Calculated properties

Task: estimate the DFT (LDA) result for CuO (space group P3221).
Answer: electronic DOS in a window of about ±0.4 eV centered on the Fermi energy 0.708 states/eV per atom

Q: What does LDA+SOC give for hexagonal YRh<sub>6</sub>Ge<sub>4</sub> (space group P-6m2)?
A: The electronic DOS in a window of about ±0.4 eV centered on the Fermi energy is 0.442 states/eV per atom.

Task: estimate the OFR2 result for Fe2Si (space group P-3m1) (spins ferromagnetic).
Answer: electronic DOS in a window of about ±0.4 eV centered on the Fermi energy 0.535 states/eV per atom, spin polarisation in the vicinity of the Fermi level 44.29 % and maximum atom-resolved spin moment 2.575 Bohr magnetons

Task: estimate the vdW-DF2 result for tetragonal CaCoNiSiGe (space group P4mm).
Answer: electronic DOS in a window of about ±0.4 eV centered on the Fermi energy 0.666 states/eV per atom